Calculated properties

A nearest-neighbor Nb_{W}–O_{Se} pair in 2H-tungsten(IV) selenide [No. 194] (2H polytype, at the measured lattice, charge -1, atom: O with 2 W at 2.06 Å and 1 Nb at 2.11 Å, part of the defect) was studied in HSE06 ΔSCF on r2SCAN geometries (remark: such values missed their lab check), where its O 1s core-level shift with respect to O_Se in the 0 charge state equals -0.67 eV. An O atom (neighbours Ga at 1.98 Å (which has 5 O), Ga at 2.03 Å (5 O), In at 2.22 Å (6 O), In at 2.24 Å (6 O)) in a-In-Ga-O (cation ratio In:Ga = 3:1) (defect-free, melt-quenched sample 7) was studied in r2SCAN ΔSCF (remark: not checked against measurements; a learned potential made the glass), where its core-electron binding energy shift ΔCEBE of O 1s from the O mean in the defect-free film equals 0.17 eV. Within r2SCAN ΔSCF, an O atom (neighbours Ga at 1.84 Å (which has 4 O), Ga at 1.89 Å (5 O), Ga at 2.22 Å (5 O); 3.43 Å from the defect) at an O vacancy (charge 0; the missing O was bonded to 3 Ga; nearest metals Ga at 1.5 Å, Ga at 1.6 Å, Ga at 2.6 Å, Ga at 3.5 Å and Zn at 3.5 Å) in amorphous In-Ga-Zn oxide (In:Ga:Zn = 1:4:1) (remark: not checked against measurements; a learned potential made the glass) is found to have a core-electron binding energy shift ΔCEBE of O 1s from the O mean in the defect-free film of -0.50 eV. An O atom (of a hydroxyl; neighbours Zn at 2.09 Å (which has 3 O), In at 2.33 Å (6 O), In at 2.35 Å (6 O); H at 0.982 Å; 0.98 Å from the defect) at interstitial H (charge -1; as a hydroxyl; nearest metals Zn at 2.4 Å, Zn at 2.6 Å, In at 2.7 Å, In at 2.8 Å and In at 2.8 Å) in a-In-Zn-O (cation ratio In:Zn = 2:1) was studied in r2SCAN ΔSCF (remark: a learned potential made the glass; it may ionize in a larger cell; metals trap two of the electrons, and in HSE06 such forms are almost never as stable as charge +1; without the cell's charged background, about 0.2 eV higher per unit of positive charge), where its core-electron binding energy shift ΔCEBE of O 1s from the O mean in the defect-free film equals 1.54 eV. Within PBEsol ΔSCF on HSE06 geometries, an O atom (bonded to 1 H at 0.97 Å and 3 Hf at 2.18 to 2.33 Å; bonded to the added H; 3.2 Å into the amorphous HfO2 from the interface) at interstitial H (charge +1; 4.0 Å into the amorphous HfO2 from the interface) in a stack of a-HfO2-coated a-SiO2 (remark: atoms' shifts narrowly missed their lab check; one small model of the interface; includes a wider rearrangement of the stack) is found to have a change in the same atom's O 1s binding energy on introducing the defect of 2.14 eV, an initial-state component of the O 1s CLS vs. the same atom in the defect-free cell of 1.47 eV and a final-state contribution to the O 1s core-level shift relative to the same atom without the defect of 0.67 eV. An O atom (bonded to 2 Hf at 1.97 to 2.03 Å and 1 Zn at 2.16 Å; 5.2 Å from the defect's centre; 1.3 Å into the amorphous HfO2 from the interface) at an O vacancy with added 2 H (charge +2; 0.4 Å into the amorphous In3GaZn2O8 from the interface) in a stack of amorphous HfO2 on amorphous In3GaZn2O8 was studied in HSE06 ΔSCF (remark: atoms' shifts narrowly missed their lab check; one small model of the interface), where its change in the same atom's O 1s binding energy on introducing the defect equals 0.53 eV. Within r2SCAN ΔSCF on HSE06 geometries, an O atom (bonded to 4 Hf at 2.11 to 2.33 Å; 6.0 Å into the amorphous HfO2 from the interface) in a stack of amorphous HfO2 on amorphous InGa3Zn2O8 (remark: atoms' shifts narrowly missed their lab check; one small model of the interface) is found to have an O 1s core-electron binding energy shift (ΔCEBE), with the a-HfO2 interior average set to zero of -0.27 eV. Within HSE06 ΔSCF, an O atom (bonded to 3 Al at 1.73 to 1.94 Å; 3.7 Å from the defect's centre; 3.7 Å into the amorphous Al2O3 from the interface) at interstitial H (charge -1; 4.7 Å into the amorphous Al2O3 from the interface) in a stack of a-HfO2-coated a-Al2O3 (remark: atoms' shifts narrowly missed their lab check; one small model of the interface; not converged with the cell's size) is found to have a change in the same atom's O 1s binding energy on introducing the defect of -0.46 eV. An O atom (neighbours Ga at 1.86 Å (which has 4 O), In at 2.05 Å (5 O), Ga at 2.23 Å (5 O)) in amorphous In-Ga-Zn oxide (In:Ga:Zn = 2:3:1) (defect-free, quenched sample 6) was studied in HSE06 ΔSCF on r2SCAN geometries (remark: not checked against measurements; a learned potential made the glass), where its core-electron binding energy shift ΔCEBE of O 1s from the O mean in the defect-free film equals 0.12 eV. Within r2SCAN ΔSCF, an O atom (bonded to 1 Ti at 1.98 Å and 2 Hf at 2.12 Å; 2.4 Å from the defect's centre; 1.9 Å into the monoclinic HfO2(010) from the electrode's outer plane) at an O vacancy (4.1 Å into the monoclinic HfO2(010) from the electrode's outer plane) in a stack of m-HfO2(010) with TiN(001) top and bottom electrodes and 7.5 additional O atoms per nm² (remark: atoms' shifts narrowly missed their lab check; one small model of the interface; includes a wider rearrangement of the stack; atoms move off their sites; the defect has rebonded away from its first site; a lower structure may be missing) is found to have a change in the same atom's O 1s binding energy on introducing the defect of 0.64 eV. Within r2SCAN ΔSCF on HSE06 geometries, an O atom (bonded to 1 Si at 1.62 Å and 1 Ga at 1.82 Å with an angle of 125°; 2.7 Å from the defect's centre; 1.0 Å into the amorphous SiO2 from the interface at the Ga face (0001) of GaN) at an O vacancy (charge 0; 0.7 Å into the amorphous SiO2 from the interface at the Ga face (0001) of GaN) in a stack of SiO2/GaN (polar faces) (remark: atoms' shifts narrowly missed their lab check; one small model of the interface) is found to have a change in the same atom's O 1s binding energy on introducing the defect of -0.29 eV. An O atom (neighbours Zn at 1.93 Å (which has 4 O), Zn at 2.03 Å (4 O), Zn at 2.11 Å (4 O), In at 2.15 Å (5 O); 2.37 Å from the defect) at an O vacancy with one H 3.5 Å away (charge -1; as H on metal; the missing O was bonded to 1 In and 3 Zn; the metals nearest to the vacant site are Zn at 1.5 Å, Zn at 2.0 Å, Zn at 2.1 Å, In at 2.1 Å and In at 3.5 Å) in a-In-Zn-O (cation ratio In:Zn = 1:3) was studied in r2SCAN ΔSCF (remark: not checked against measurements; a learned potential made the glass; it may ionize in a larger cell; metals trap two of the electrons, and in HSE06 such forms are almost never as stable as charge +1; without the cell's charged background, about 0.2 eV higher per unit of positive charge), where its core-electron binding energy shift ΔCEBE of O 1s from the O mean in the defect-free film equals -0.32 eV.